First-principles data

crystal & space group & method & result \\
\hline
tetragonal MgPt$_{2}$Ga & P4/mmm & HSE06 & minimum optical phonon frequency ω$_{min}$ at the Γ point (imaginary modes negative) 83.79 cm⁻¹ \\
cubic ZrAuGa & F$\bar{4}$3m & PBEsol & formation energy per atom -0.6 eV per atom \\